First-principles data

Compound	Case	Method	Remark	Initial-state part of the defect-induced Si 2p BE shift (same atom, with vs. without the defect) [eV]	Contribution of final-state screening to the silicon 2p XPS shift compared with the same atom without the defect [eV]
Si(001) with an overlayer of Si3N4	Si atom (bonded to 1 N at 1.78 Å and 3 Si at 2.36 to 2.55 Å; 2.5 Å from the defect's centre; 1.5 Å into the Si from the interface) at a Si vacancy (charge -1; spin moment 1 μB; 3.8 Å into the Si from the interface) in a stack	PBEsol ΔSCF on HSE06 geometries	atoms' shifts narrowly missed their lab check; one small model of the interface; atoms move off their sites; the frozen core made Si's shifts 12% too large in test molecules	0.48	0.00